Calculated properties

We ran r2SCAN+U on a (10-1)-oriented surface of monoclinic Sr₂VO(PO₄)₂ in #9 (outermost layer 2 O, subsurface 2 O and Sr₂VOP₂, from the bulk band edges) and found that its conduction band minimum below the vacuum level is 4.3 eV. When a (311)-oriented surface of monoclinic Sm₂SCl₄ in #15 (outermost layer a half layer of Cl, subsurface a half layer of Cl and SCl, from the bulk band edges) is calculated with HSE06 (remark: 4f levels left out), the conduction band minimum below the vacuum level is 3.1 eV.